Simulation summary

* rhombohedral MnHfO₃ (R3c, no. 161): DFT (r2SCAN) formation energy -3.01 eV per atom
* monoclinic Ca₂YCuS₄ (C2/m, no. 12): DFT (r2SCAN) volume 21.7 Å³ per atom
* CoSn-type RhPb: DFT (PBE) bulk modulus 110 GPa
* tetragonal Nb₅Ni₄P₄ (I4/m, no. 87): DFT (PBE) net magnetic moment 0.00 μB per atom
* orthorhombic MgNiSi (Cmcm, no. 63), ISPIN = 1: DFT (r2SCAN) density 4.61 g/cm³, cohesive energy 4.09 eV/atom, states at Fermi level 0.194 per eV per atom
* Li2Pd2PtO7 (C2/m): DFT (r2SCAN) volume 10.9 Å³ per atom
* orthorhombic SrRu₂O₆ (Pmn2₁, no. 31): DFT (r2SCAN) volume 12.4 Å³ per atom
* tetragonal PbSn₄Te₅ (I4/mmm, no. 139): r2SCAN+rVV10 formation energy -0.32 eV per atom
* MgNi2H3 (I4/mmm): DFT (PBE) density 5.02 g/cm³, energy above competing phases -39 meV/atom, cohesive energy 3.16 eV/atom, states at Fermi level 0.20 per eV per atom
* La2CuGa3 (P6/mmm): r2SCAN+rVV10 formation energy -0.64 eV per atom
* Ac3Pt4Ge4 (C2/m): DFT (r2SCAN) formation energy -1.07 eV per atom
* AgCuFe2Te4 (I222): DFT (r2SCAN) volume 27.1 Å³ per atom
* orthorhombic Cu₂BeAl₂S₅ (C222, no. 21): DFT (PBE) net magnetic moment 0.00 μB per atom
* ScRh2Sn (Fm-3m): DFT (r2SCAN) net magnetic moment 0.18 μB per atom
* tetragonal Ti₄TaMn₂Si (I4/mcm, no. 140): DFT (r2SCAN) calculated band gap 0.00 eV
* tetragonal Rb₂NiPdF₆ (P4/mmm, no. 123): r2SCAN+U largest atomic moment 1.71 μB, magnetisation 0.00 T